DFT results

crystal, symmetry, case, functional, result
Ga5NAs4, "Imm2, No. 44", "neutral gallium vacancy (V_{Ga}) (next to 2 N), calculated in a cell of 30 atoms", r2SCAN+SOC, density of states within about 0.4 eV of the Fermi energy 0.236 states/eV per atom
ordered PtSe1.4S0.2Te0.4, "P-1, No. 2", short dopant–dopant distance, vdW-DF2, density of states within about 0.4 eV of the Fermi energy 0.279 states/eV per atom
mitrofanovite Pt3Te4, "R-3m, No. 166", "scandium dopant on a platinum site (Sc_{Pt}) (next to 3 Pt and 3 Te), 1 of 12 replaced", DFT (r2SCAN), density of states within about 0.4 eV of the Fermi energy 0.379 states/eV per atom
CsCl-type PdMn, -, "cadmium dopant on a manganese site (Cd_{Mn}), 1 of 16 replaced", optPBE-vdW, density of states within about 0.4 eV of the Fermi energy 0.639 states/eV per atom; spin polarisation in the vicinity of the Fermi level -4.52 %; total spin magnetic moment of the cell 4.28 μ_B; largest local spin magnetic moment μ_spin 3.787 μ_B
RhPt2, I41/amd, -, DFT (PBEsol), density of states within about 0.4 eV of the Fermi energy 1.585 states/eV per atom
Ir4NbSn7, Immm, close pair, optB88-vdW, density of states within about 0.4 eV of the Fermi energy 0.389 states/eV per atom
Ca2Cu3NiAs4, P-4m2, -, DFT (PBEsol), density of states within about 0.4 eV of the Fermi energy 0.377 states/eV per atom
ZnCoRhTa, "I-4m2, No. 119", -, SOGGA, density of states within about 0.4 eV of the Fermi energy 0.423 states/eV per atom
HfZr3Se6, R3, -, DFT (PBEsol), density of states within about 0.4 eV of the Fermi energy 0.452 states/eV per atom; Hf2Se3–Zr2Se3 mixing energy (R-3 endmembers as reference) -0.019 meV atom⁻¹
Cu2AgO4, "P-1, No. 2", "cadmium dopant on a copper site (Cd_{Cu}) (site 1 of 2), 12.5% Cd doping", v2-sregTM, density of states within about 0.4 eV of the Fermi energy 0.334 states/eV per atom
Au3Pt12V, "P4/mmm, No. 123", "neutral platinum vacancy (Vac_{Pt}) (site 5 of 5), calculated in a cell of 32 atoms", DFT (PBEsol), density of states within about 0.4 eV of the Fermi energy 1.097 states/eV per atom
Co3Ru3W2, "P-6m2, No. 187", "vanadium dopant on a tungsten site (site 2 of 2), 1 of 6 replaced", TM, density of states within about 0.4 eV of the Fermi energy 0.982 states/eV per atom
SnPt2SSe5, P3m1, "Te substituting for S, 1 in 4", rVV10, density of states within about 0.4 eV of the Fermi energy 0.222 states/eV per atom
ordered CdSn0.5Si0.5As2, "I-42m, No. 121", "silver dopant on a cadmium site (Ag_{Cd}), 1 of 8 replaced", DFT (PBEsol), density of states within about 0.4 eV of the Fermi energy 0.216 states/eV per atom
AlPt2Co, "I4/mmm, No. 139", "indium dopant on an aluminum site (In_{Al}), 1 of 8 replaced", DFT (r2SCAN), density of states within about 0.4 eV of the Fermi energy 0.313 states/eV per atom; spin polarisation in the vicinity of the Fermi level -24.87 %; total spin magnetic moment of the cell 17.37 μ_B; largest local spin magnetic moment μ_spin 2.038 μ_B
V2PdS2Se4, "C2/m, No. 12", -, SCAN+rVV10, density of states within about 0.4 eV of the Fermi energy 0.268 states/eV per atom